Experimentally, Al0.8Ga0.2Sb (alloy, F-43m) has a band gap of 1.49 eV (300 K, cast ingot, p-type 8.6e17 to 2.8e18 cm-3, optical). With DFT (r2SCAN), we obtain for Al4GaSb5 (R3m, #160) a calculated Eg of 1.00 eV.

Calculations on Sn2CdBeSbAs3 (Cm, #8) with DFT-LDA (remark: doubtful: it includes the strain energy of another functional's geometry) yield an alloy formation enthalpy from the I-42m parent compounds BeCdSn2As4 and BeCdSn2Sb4 of 11.40 meV atom⁻¹.

With r²SCAN+SOC, we obtain for Al2InB2As5 (Imm2, #44) a V/N of 19.7 A^3/atom.

Calculations on CoBa2Si (R3m, #160) with PET-OMat-S (machine-learned potential) yield an E_form of -0.16 eV/atom.

Calculations on Re2Se3Te (P-6m2, #187) with DFT-LDA yield a calculated Eg of 0.00 eV.

Calculations on ZrCa6Se8 (Fm-3m, #225) (+2.4% biaxial strain in the (111) plane, other dimensions held) with r²SCAN+D3(BJ)-ATM yield a calculated Eg^dir of 2.043 eV.

With HSE12, we obtain for Zn4HfTi (F-43m, #216) a magnetization M of 0.44 μB/atom.

With DFT (r2SCAN), we obtain for Zn3Pt2La (P6/mmm, #191) a V/N of 18.1 A^3/atom.